First-principles data

crystal; symmetry; functional; remark; result
Rb2Li4PSb; Pmm2; r2SCAN; -; mh* (harmonic average over directions) 0.418 m₀
Cs2GaF5; P4/mmm, tetragonal; r²SCAN+SOC; -; mh* (harmonic average over directions) 4.764 m₀
Na2MgI4; I4/mmm, tetragonal; BLYP; -; mh* (harmonic average over directions) 1.176 m₀
ordered BiScS0.5Te2.5; R3m, rhombohedral; rVV10; -; mh* (harmonic average over directions) 0.333 m₀
MgBe3Se3Te; Pmm2, orthorhombic; PBEsol; -; "mh* (harmonic average over directions) 0.413 m₀; GH 33.70 GPa; VRH Young's modulus 86.15 GPa; isotropic Poisson ratio (VRH) 0.278; aggregate compressional wave velocity VP 5.075 km/s"
Zn3S2Te; P3m1, trigonal; r²SCAN-L; -; mh* (harmonic average over directions) 0.301 m₀
AgAlP2Se5S; P1; r²SCAN+D3(BJ); doubtful; mh* (harmonic average over directions) 0.655 m₀
ordered Mg0.8Zn0.2S; I4/m, tetragonal; PBEsol; doubtful; mh* (harmonic average over directions) 0.714 m₀
ordered Mg0.25Cd0.25Zn0.5O; I-42m, tetragonal; r2SCAN; -; mh* (harmonic average over directions) 0.744 m₀
ZnSiO3; C2/m, monoclinic; mBEEF; doubtful; mh* (harmonic average over directions) 1.284 m₀
NaLiSnO3; C2, monoclinic; LDA; -; mh* (harmonic average over directions) 2.317 m₀
ordered In0.6Al0.4P0.6As0.4; R3m, rhombohedral; r²SCAN+D3(BJ); -; mh* (harmonic average over directions) 0.234 m₀
ScBiSb2Se2Te4; Pm; mTASK; -; mh* (harmonic average over directions) 0.285 m₀
IrGaS; Pmn21, orthorhombic; AM05; -; mh* (harmonic average over directions) 0.309 m₀
NaAgAl2S4; I-4, tetragonal; vdW-DF3-opt2; -; mh* (harmonic average over directions) 1.767 m₀
ordered Mg0.2Zn0.8Te; I-4m2, tetragonal; SCAN; -; mh* (harmonic average over directions) 0.257 m₀
Li3TaSe4; P-43m, cubic; LDA; -; mh* (harmonic average over directions) 1.560 m₀
HfSnGe2O8; Imm2, orthorhombic; r2SCAN; -; mh* (harmonic average over directions) 1.590 m₀
SnPt2S4Se2; P3m1, trigonal; r²SCAN+D3(BJ); -; mh* (harmonic average over directions) 1.282 m₀
Li2GaAlO4; I-4; WC; doubtful; mh* (harmonic average over directions) 3.140 m₀
NaBaTeF; P4/nmm, tetragonal; PBEsol; doubtful; mh* (harmonic average over directions) 0.688 m₀
Pb3CdSSe3; Cm, monoclinic; PBEsol; -; "mh* (harmonic average over directions) 0.229 m₀; GH 24.47 GPa; VRH Young's modulus 64.29 GPa; isotropic Poisson ratio (VRH) 0.314; aggregate compressional wave velocity VP 3.364 km/s"
RbNaAuSb; Ama2; r2SCAN; -; mh* (harmonic average over directions) 0.632 m₀
LuAlTa2O8; Imm2, orthorhombic; r2SCAN; doubtful: two programs disagree under PBEsol; mh* (harmonic average over directions) 1.674 m₀